DFT results

Crystal  System  Method  Remark  Result
R-type WS$_2$ homobilayer with AbA BcB stacking  biaxial strain of +1%, stacking sequence read from the bottom up, capital letters denote anions  rev-vdW-DF2 with spin-orbit coupling  not checked against measurements  valence band maximum at the Γ point with respect to the top-surface vacuum level -5.513 eV; proportion of the valence-band-edge state localised in layer 1 from the bottom 46 %; proportion of the valence-band-edge state localised in layer 2 from the bottom 54 %; E$_C$(K) − E$_{vac}$,top -4.350 eV; fraction of the CBM state localized on layer 1 from the bottom 100 %; fraction of the CBM state localized on layer 2 from the bottom 0.00 %
5-monolayer-thick WSe$_2$ film stacked AbA/BcB/AbA/CaC/AcA from bottom to top  sites labeled bottom to top, uppercase for anions and lowercase for cations  optB86b-vdW  not checked against measurements  vacuum-aligned VBM (upper-side vacuum) -4.989 eV; CBM vs. vacuum (top surface) -3.937 eV
stack of MoSe2, WSe2 and WSe2 (bottom to top) in AbA CaC BcB stacking  registry given bottom first, anions in caps, strained to a shared lattice constant a  DFT-LDA  not checked against measurements  vacuum-aligned VBM (upper-side vacuum) -5.054 eV; CBM vs. vacuum (top surface) -4.007 eV
a 4-layer stack of BN in Ab Ca Ac Cb stacking  sites lettered from the bottom, anions in capitals  DFT-LDA  not checked against measurements  vacuum-aligned VBM (upper-side vacuum) -5.999 eV; CBM vs. vacuum (top surface) -1.819 eV
a 3-layer stack of MoS2 in AbA BcB CbC stacking  sites lettered from the bottom, anions in capitals  rev-vdW-DF2 with spin-orbit coupling  not checked against measurements  valence band maximum at the Γ point with respect to the top-surface vacuum level -5.612 eV; proportion of the valence-band-edge state localised in layer 1 from the bottom 19 %; proportion of the valence-band-edge state localised in layer 2 from the bottom 60 %; proportion of the valence-band-edge state localised in layer 3 from the bottom 21 %; CBM energy at 0.53 of the distance from Γ to K, referenced to the top-surface vacuum level -4.563 eV; fraction of the CBM state localized on layer 1 from the bottom 36 %
SnS-structured monolayer GeS  subjected to +4% biaxial strain, after structural optimization of a polar input geometry  PBEsol with spin-orbit coupling  not checked against measurements  valence band maximum relative to the vacuum above (at 0.74 of the way from Γ to X) -5.179 eV; conduction band minimum relative to the vacuum above (at 0.79 of the way from Γ to X) -3.527 eV